Computed values

DFT (r2SCAN) predicts that TaNb2B2 in No. 127 has an interband ε_2 at 3 eV of 16 and an interband ε_2 at 5 eV of 12.

DFT (r2SCAN) gives Mg2Ag5Al5 in Pmmm an unscreened plasma frequency of 5.09 eV, a root-mean-square Fermi velocity of 7.99 ×10⁵ m/s, a ρ_0 × λ of 16.6 ×10⁻¹⁶ Ω m², an ω_p,min of 4.64 eV, a maximum plasma frequency of 5.62 eV and a ρλ along the most favorable axis of 14.3 ×10⁻¹⁶ Ω m².

r2SCAN+rVV10 predicts that TiTeSe4 in No. 10 has a hole band mass in a direction inclined at 4° to [001] of 0.10 m_0, a b-axis hole mass m_h,b of 0.28 m_0 and an effective mass of holes at 4° to the bc-plane normal of 0.71 m_0.

DFT (r2SCAN) predicts that SrCa2MgAg4 in No. 166 has a position of the reflectivity dip of 610 nm and a reflectivity at the dip of 71 %.

DFT (r2SCAN) predicts that Y2Nb3Si4 in No. 14 has a d_NN(Si–Si) of 2.47 angstrom, a shortest Nb–Si bond length of 2.58 angstrom and a shortest Y–Si bond length of 2.84 angstrom.

DFT (r2SCAN) gives La2MgCo2 in No. 71 an enthalpy of formation of 0.05 eV atom⁻¹.

DFT (r2SCAN) predicts that La2NiGeN in No. 11 has a shortest Ni–N bond length of 1.88 angstrom, a shortest Ni–Ge bond length of 2.39 angstrom and a shortest La–N bond length of 2.40 angstrom.

r2SCAN+rVV10 shifted to the HSE06 gap predicts that Tl2NpGeSe4 in No. 10 has a long-wavelength limit of the optical refractive index n_∞ of 3.29, an ion-clamped dielectric constant of 10.8, a refractive index at 589 nm of 3.94, a Δn(λ → ∞) of 0.096, a birefringence Δn at 589 nm of 0.364 and an absorption threshold for vertical transitions at α = 1 μm⁻¹ of 1.34 eV.

DFT (r2SCAN) predicts that Y3As2S in No. 164 has a g(E_F) of 0.25 per eV per atom.

DFT (r2SCAN) gives Ir5Pt in No. 123 an Ir 5d partial density of states at the Fermi level per eV per Ir atom of 0.98 and a Pt 5d partial density of states at the Fermi level per eV per Pt atom of 0.95.

DFT (r2SCAN) gives Ba2RhIn in No. 38 (remark: elastically unstable) an elastic stiffness constant C11 of 39.6 GPa, an elastic stiffness constant C12 of 19.7 GPa, an elastic stiffness constant C13 of 7.4 GPa, an elastic stiffness constant C22 of 43.6 GPa, an elastic stiffness constant C23 of 15.9 GPa and an elastic stiffness constant C33 of 23.1 GPa.

r2SCAN+rVV10 shifted to the HSE06 gap predicts that K3Ag2CeBr9 in No. 164 has a RI at 589 nm (polarization ⊥ c) of 1.53 and a refractive index for 589 nm light polarised parallel to the c-axis of 1.57.